First-principles data

## Pd8In2Bi (P4/mmm)
r²SCAN+SOC results
density of states within about 0.4 eV of the Fermi level: 0.405 states/eV per atom

## RhCu2 (#164), Fe-for-Rh substitution (Fe_Rh), 1 in 9
vdW-DF results
density of states within about 0.4 eV of the Fermi level: 0.713 states/eV per atom
largest spin moment on one atom: 2.803 μB

## CaMgAl (#12)
HSE12s results
density of states within about 0.4 eV of the Fermi level: 0.470 states/eV per atom

## AuCuNi3Sn2 (P1), neutral Sn-on-Au antisite, 35-atom cell
DFT-HSE06 results
density of states within about 0.4 eV of the Fermi level: 0.424 states/eV per atom

## Ni3N (P6322), O substituting for N, 1 in 6
DFT-r2SCAN results
density of states within about 0.4 eV of the Fermi level: 0.663 states/eV per atom

## NpP (Fm-3m)
DFT-PBEsol results
density of states within about 0.4 eV of the Fermi level: 2.954 states/eV per atom
spin polarisation near the Fermi level: 84.61 %
largest spin moment on one atom: 3.134 μB
lab value: ordered moment 2.3 μB (NaCl type, for Np, larger of two moments in 3+3- structure)

## V3GaC (#63)
r²SCAN+SOC results
density of states within about 0.4 eV of the Fermi level: 0.640 states/eV per atom

## Pt5CdSi (#123)
rMS-RPBEl results
density of states within about 0.4 eV of the Fermi level: 0.638 states/eV per atom

## Co7Cu3 (Amm2)
optPBE-vdW results
density of states within about 0.4 eV of the Fermi level: 0.985 states/eV per atom
spin polarisation near the Fermi level: -61.24 %
largest spin moment on one atom: 1.594 μB

## Ti2CrIr (Fm-3m)
r²SCAN+rVV10 results
density of states within about 0.4 eV of the Fermi level: 0.636 states/eV per atom
spin polarisation near the Fermi level: -73.82 %
largest spin moment on one atom: 1.705 μB

## ordered Zr3In0.75Ga0.25 (#123), neutral Zr antisite on the In site (Zr_In) (site 1 of 2), 32-atom cell
DFT-r2SCAN results
density of states within about 0.4 eV of the Fermi level: 0.949 states/eV per atom

## ZrSnPt3Se10 (#156), neutral Pt-site vacancy (V_Pt) (site 2 of 3), 45-atom cell
r²SCAN+D3(BJ)-ATM results
density of states within about 0.4 eV of the Fermi level: 0.286 states/eV per atom

## PtAu5Zn2 (#166), far pair
DFT (LDA) results
density of states within about 0.4 eV of the Fermi level: 0.352 states/eV per atom

## Ta2Au (#69), Zr-for-Ta substitution (Zr_Ta), 8.33% Zr
DFT-HSE06 results
density of states within about 0.4 eV of the Fermi level: 0.564 states/eV per atom

## W3VS5Se3 (Pm), neutral W vacancy (site 3 of 3), 24-atom cell
r²SCAN+rVV10+SOC results
density of states within about 0.4 eV of the Fermi level: 0.366 states/eV per atom

## Ga3Al2N2Sb3 (#8)
DFT-PBEsol results
density of states within about 0.4 eV of the Fermi level: 0.175 states/eV per atom

## CoNi2Cu2 (#164)
HSEsol results
remark: doubtful: the cells may be in different spin or electronic states, so their differences needn't come from the stated change
density of states within about 0.4 eV of the Fermi level: 0.451 states/eV per atom
spin polarisation near the Fermi level: -54.32 %
largest spin moment on one atom: 2.146 μB

## VW2 (I4/mmm), Sn substituting for V, 1 in 9
DFT-r2SCAN results
density of states within about 0.4 eV of the Fermi level: 0.578 states/eV per atom

## NbRuAu (Cmcm), neutral Au-on-Nb antisite, 36-atom cell
DFT-r2SCAN results
density of states within about 0.4 eV of the Fermi level: 0.474 states/eV per atom

## Th3P4-type Np3As4 (#220), Sb-for-As substitution (Sb_As), 1 in 16
DFT-HSE06 results
density of states within about 0.4 eV of the Fermi level: 0.453 states/eV per atom
spin polarisation near the Fermi level: 34.53 %
net spin moment of the cell: 37.97 μB
largest spin moment on one atom: 3.307 μB

## A15 V3Au (#223), Mg-for-Au substitution (Mg_Au), 1 in 8
DFT-r2SCAN results
density of states within about 0.4 eV of the Fermi level: 1.255 states/eV per atom

## Ga3Al3N4As2 (#156), neutral N-site vacancy (V_N) (site 4 of 4), 36-atom cell
DFT-PBEsol results
density of states within about 0.4 eV of the Fermi level: 0.215 states/eV per atom

## Au5Ag2In3 (#15)
HISS results
density of states within about 0.4 eV of the Fermi level: 0.240 states/eV per atom

## L12 TaRh3 (#221), Cd-for-Ta substitution (Cd_Ta), 1 in 8
DFT-r2SCAN results
density of states within about 0.4 eV of the Fermi level: 0.647 states/eV per atom